Computed values

- [HfCl3(OH)(H2O)2](aq) + H⁺(aq) + Cl⁻(aq) = [HfCl4(H2O)2](aq) + H2O: ωB97M-V/C-PCM//B3LYP-D4 with no outer waters and a literature proton hydration energy (remark: not checked against measurements, and ωB97M-V/SMD's mean absolute error on binding constants is 8.1 log units) log_10 K (25 °C) -2.6
- the aqueous equilibrium [MoO2F2(H2O)2] + HF ⇌ [MoOF3(OH)(H2O)] + H2O: PBE0-D3(BJ)/SMD//B3LYP-D4 with no outer waters (remark: not checked against measurements, and ωB97M-V/SMD's mean absolute error on binding constants is 8.1 log units) log_10 K (25 °C) -2.8
- aqueous-phase ligand substitution step [HfF3(OH)3]²⁻ + HF ⇄ [HfF4(OH)2]²⁻ + H2O: DLPNO-CCSD(T)/CBS//B3LYP-D4 plus ωB97M-V/SMD solvation with no outer waters (remark: not checked against measurements, and ωB97M-V/SMD's mean absolute error on binding constants is 8.1 log units) log_10 K (25 °C) 13.5
- aqueous-phase ligand substitution step [GeF5(OH)]²⁻ + HF ⇄ [GeF6]²⁻ + H2O: r2SCAN-D4/SMD//B3LYP-D4 with 12 explicit outer waters (remark: not checked against measurements, and ωB97M-V/SMD's mean absolute error on binding constants is 1.8 log units) log_10 K (25 °C) 3.4
- complexation of aqueous [MoO2(OH)2(H2O)] by C9H7NO to form [MoO2(C9H6NO)(OH)(H2O)] with loss of H2O, ligand, in any protonation state: 8-hydroxyquinolinate: ωB97M-V/SMD//B3LYP-D4 with no outer waters (remark: not checked against measurements, and ωB97M-V/SMD's mean absolute error on binding constants is 8.1 log units) log_10 K (25 °C) 5.5, standard-state reaction Gibbs free energy (25 °C) -31.3 kJ/mol
- formation of [Hf(C2H6O7P2)(H2O)6]²⁺ from [Hf(OH)2(H2O)6]²⁺ and C2H8O7P2 with release of 2 H2O in aqueous solution, ligand, in any protonation state: 1-hydroxyethane-1,1-diphosphonate: ωB97M-V/C-PCM//B3LYP-D4 with no outer waters (remark: not checked against measurements, and ωB97M-V/SMD's mean absolute error on binding constants is 8.1 log units) log_10 K (25 °C) 15.8
- aqueous ligand substitution [TaF5(OH)]⁻ + HF → [TaF6]⁻ + H2O: LC-ωPBE-D3(BJ)/SMD//B3LYP-D4 with no outer waters (remark: not checked against measurements, and ωB97M-V/SMD's mean absolute error on binding constants is 8.1 log units) log_10 K (25 °C) 7.8
- the aqueous equilibrium [Ti(OH)4(H2O)2] + C2H4O2 ⇌ [Ti(C2H3O2)(OH)3(H2O)] + 2 H2O, ligand, in any protonation state: acetate: ωB97M-V/SMD//B3LYP-D4 with no outer waters (remark: not checked against measurements, and ωB97M-V/SMD's mean absolute error on binding constants is 8.1 log units) log_10 K (25 °C) 6.1, standard-state reaction Gibbs free energy (25 °C) -35.0 kJ/mol
- formation of [RuO(NH3)(H2O)4]²⁺ from [RuO(H2O)5]²⁺ and NH3 in aqueous solution with release of H2O: LC-ωPBE-D3(BJ)/SMD//B3LYP-D4 with no outer waters (remark: not checked against measurements, and ωB97M-V/SMD's mean absolute error on binding constants is 8.1 log units) log_10 K (25 °C) 13.4
- aqueous equilibrium [SiO(OH)3]⁻ + HF ⇌ [SiF(OH)4]⁻: ωB97M-V/SMD//B3LYP-D4 with 12 explicit outer waters plus a DLPNO-CCSD(T) correction found without them (remark: not checked against measurements, and ωB97M-V/SMD's mean absolute error on binding constants is 1.8 log units) log_10 K (25 °C) 3.2
- aqueous-phase ligand substitution step [Hf(OH)6]²⁻ + C2H4O2 ⇄ [Hf(C2H3O2)(OH)5]²⁻ + H2O, ligand, in any protonation state: acetate: r2SCAN-D4/SMD//B3LYP-D4 with no outer waters (remark: not checked against measurements, and ωB97M-V/SMD's mean absolute error on binding constants is 8.1 log units) log_10 K (25 °C) 6.4
- reaction of [WO2Cl(OH)2(H2O)]⁻ with Cl⁻ and H⁺ in water to give [WO2Cl2(OH)(H2O)]⁻ and H2O: PBE0-D3(BJ)/SMD//B3LYP-D4 with no outer waters and a literature proton hydration energy (remark: not checked against measurements, and ωB97M-V/SMD's mean absolute error on binding constants is 8.1 log units) log_10 K (25 °C) 6.2
- aqueous ligand substitution [Si(C3H2O4)(OH)3]⁻ + C3H4O4 → [Si(C3H2O4)2(OH)(H2O)]⁻ + H2O, ligand, in any protonation state: malonate: PBE0-D3(BJ)/SMD//B3LYP-D4 with no outer waters (remark: not checked against measurements, and ωB97M-V/SMD's mean absolute error on binding constants is 8.1 log units) log_10 K (25 °C) -0.2
- the aqueous equilibrium [TiO(H2O)5]²⁺ + NH2OH ⇌ [Ti(NH2O)(OH)(H2O)4]²⁺ + H2O, ligand, in any protonation state: hydroxylamine: PBE0-D3(BJ)/SMD//B3LYP-D4 with no outer waters (remark: not checked against measurements, and ωB97M-V/SMD's mean absolute error on binding constants is 8.1 log units) log_10 K (25 °C) 9.7
- formation of [As(C6H4O2)(OH)] from [As(OH)3] and C6H6O2 in aqueous solution with release of 2 H2O, ligand, in any protonation state: catecholate: ωB97M-V/SMD//B3LYP-D4 with 12 explicit outer waters plus a DLPNO-CCSD(T) correction found without them (remark: not checked against measurements, and ωB97M-V/SMD's mean absolute error on binding constants is 1.8 log units; a structure keeps a stray imaginary mode) log_10 K (25 °C) 0.1
- the aqueous equilibrium [TaO(OH)3(H2O)2] + C3H7NO3 ⇌ [Ta(C3H6NO3)(OH)4] + 2 H2O, ligand, in any protonation state: L-serinate: ωB97M-V/SMD//B3LYP-D4 with 12 explicit outer waters (remark: not checked against measurements, and ωB97M-V/SMD's mean absolute error on binding constants is 1.8 log units) log_10 K (25 °C) 1.5, standard-state reaction Gibbs free energy (25 °C) -8.6 kJ/mol
- aqueous ligand substitution [TaO(OH)4(H2O)]⁻ + C2H4O2 → [Ta(C2H3O2)(OH)5]⁻ + H2O, ligand, in any protonation state: acetate: ωB97M-V/SMD//B3LYP-D4 with 12 explicit outer waters plus a DLPNO-CCSD(T) correction found without them (remark: not checked against measurements, and ωB97M-V/SMD's mean absolute error on binding constants is 1.8 log units) log_10 K (25 °C) 2.2
- the aqueous equilibrium [NbOCl(OH)3(H2O)]⁻ + Cl⁻ + H⁺ ⇌ [NbOCl2(OH)2(H2O)]⁻ + H2O: ωB97M-V/SMD//B3LYP-D4 with 12 explicit outer waters plus a DLPNO-CCSD(T) correction found without them (remark: not checked against measurements, and ωB97M-V/SMD's mean absolute error on binding constants is 1.8 log units) log_10 K (25 °C) 0.9
- aqueous ligand substitution [WO2F(OH)2(H2O)]⁻ + HF → [WO2F2(OH)(H2O)]⁻ + H2O: DLPNO-CCSD(T)/CBS//B3LYP-D4 plus ωB97M-V/SMD solvation with no outer waters (remark: not checked against measurements, and ωB97M-V/SMD's mean absolute error on binding constants is 8.1 log units) log_10 K (25 °C) 7.7
- reaction of aqueous Sb(OH)3 with C2H4O2 to form Sb(C2H3O2)(OH)2(H2O), ligand, in any protonation state: acetate: r2SCAN-D4/SMD//B3LYP-D4 with no outer waters (remark: not checked against measurements, and ωB97M-V/SMD's mean absolute error on binding constants is 8.1 log units) log_10 K (25 °C) -1.4
- aqueous complexation reaction [Ge(OH)6]²⁻ + C2H2O4 = [Ge(C2O4)(OH)4]²⁻ + 2 H2O, ligand, in any protonation state: oxalate: PBE0-D3(BJ)/SMD//B3LYP-D4 with 12 explicit outer waters (remark: not checked against measurements, and ωB97M-V/SMD's mean absolute error on binding constants is 1.8 log units) log_10 K (25 °C) 16.6
- complexation of aqueous [MoO2(OH)2(H2O)] by C4H6O5 to form [MoO2(C4H4O5)(H2O)2] with loss of H2O, ligand, in any protonation state: L-malate: ωB97M-V/SMD//B3LYP-D4 with no outer waters (remark: not checked against measurements, and ωB97M-V/SMD's mean absolute error on binding constants is 8.1 log units) log_10 K (25 °C) 1.4, standard-state reaction Gibbs free energy (25 °C) -7.9 kJ/mol
- formation of [Ta(C4H4O5)(OH)3(H2O)] from [TaO(OH)3(H2O)2] and C4H6O5 in aqueous solution with release of 2 H2O, ligand, in any protonation state: L-malate: LC-ωPBE-D3(BJ)/SMD//B3LYP-D4 with no outer waters (remark: not checked against measurements, and ωB97M-V/SMD's mean absolute error on binding constants is 8.1 log units) log_10 K (25 °C) 11.9
- Zr(OH)4(H2O)2(aq) + H⁺ + CH3O3S⁻ = Zr(CH3O3S)(OH)3(H2O)2(aq) + H2O, ligand, in any protonation state: methanesulfonate: PBE0-D3(BJ)/SMD//B3LYP-D4 with no outer waters and a literature proton hydration energy (remark: not checked against measurements, and ωB97M-V/SMD's mean absolute error on binding constants is 8.1 log units) log_10 K (25 °C) 8.2